Simulation summary

DFT (PBEsol) predicts that a 4-atom In cluster on bare TiN(111), ending in Ti (lowest flat-lying form) (remark: includes a change of the slab's own moment; the slab's magnetism may be an artefact) has a shortest intracluster In–In distance of 2.94 Å, a nearest-neighbour distance to surface Ti of 2.79 Å, a net Bader charge of the cluster of -1.58 e, a sum of the Hirshfeld spin moments of the cluster atoms of 0.0 Bohr magnetons and an adhesion energy relative to the free cluster frozen in its supported geometry (positive = bound) of 9.77 eV.
r²SCAN+rVV10 predicts that a 2-atom In cluster on Ru(0001) (lowest flat-lying form) (remark: the program warned about an electronic state) has a shortest intracluster In–In distance of 3.12 Å, a nearest-neighbour distance to surface Ru of 2.77 Å, a net Bader charge of the cluster of 0.62 e, a sum of the Hirshfeld spin moments of the cluster atoms of 0.0 Bohr magnetons and an adhesion energy relative to the free cluster frozen in its supported geometry (positive = bound) of 5.69 eV.
r²SCAN+rVV10 gives In_3 on the (101) surface of α-cristobalite SiO₂ bearing 4.9 F atoms per nm² (most stable of the structures adsorbed flat) (remark: the flat form isn't level) a shortest intracluster In–In distance of 2.89 Å, a nearest-neighbour distance to surface F of 3.48 Å, a net Bader charge of the cluster of 0.14 e, a sum of the Hirshfeld spin moments of the cluster atoms of 2.8 Bohr magnetons and an adhesion energy relative to the free cluster frozen in its supported geometry (positive = bound) of 0.37 eV.
r²SCAN+rVV10 gives In_6 cluster adsorbed on Mo(110) (lowest-energy 3D or upright configuration) a shortest intracluster In–In distance of 2.90 Å, a nearest-neighbour distance to surface Mo of 2.69 Å, a net Bader charge of the cluster of -0.10 e, a sum of the Hirshfeld spin moments of the cluster atoms of 0.0 Bohr magnetons and an adhesion energy relative to the free cluster frozen in its supported geometry (positive = bound) of 12.19 eV.